- cubic TiCoBi(110) surface (space group F$\bar{4}$3m), thickness t = 10.5 Å: SevenNet-l3i5 (machine-learned potential) E$_{surf}$ 1.30 J m-2
- monoclinic Ga$_{2}$Al$_{2}$GeO$_{8}$(001) surface (space group C2/m), thickness t = 15.2 Å: MACE-MPA-0 (machine-learned potential) E$_{surf}$ 1.14 J m-2
- trigonal Al$_{2}$AsBi(11$\bar{2}$0) surface (space group P3m1), thickness t = 6.4 Å: MACE-MPA-0 (machine-learned potential) E$_{surf}$ 0.26 J m-2
- Zr2CS MAX phase (space group P63/mmc), (11-20) surface, 5.1 Å film: revPBE (remark: doubtful: it includes the strain energy of another functional's geometry) E$_{surf}$ 2.07 J m-2
- tetragonal hafnium(IV) silicate(110) surface (space group I4$_{1}$/amd), thickness t = 7.0 Å: DFT-PBEsol E$_{surf}$ 1.38 J m-2
- wurtzite mercury(II) telluride(10$\bar{1}$0) surface, thickness t = 16.0 Å: DFT-PBE E$_{surf}$ 0.10 J m-2
- In2NP (space group P3m1), (11-20) surface, 3.8 Å film: DFT-PBEsol E$_{surf}$ 0.47 J m-2
- tetragonal CuBiOTe(100) surface (space group P4/nmm), thickness t = 4.0 Å: DFT-PBE E$_{surf}$ 0.26 J m-2